First-principles data

crystal; symmetry; system; theory; remark; defect formation energy with E_F halfway between the VBM and CBM [eV]
Ag2SiSe3; P21/c; P on Si's site, in the growth that favours it most; r²SCAN with HSE06 band edges; further charges may be stable; 0.75
BeSiP2; I-42d, tetragonal; Al substitutional on Si, in the growth limit that most favours this defect; r²SCAN with HSE06 band edges; -; 0.39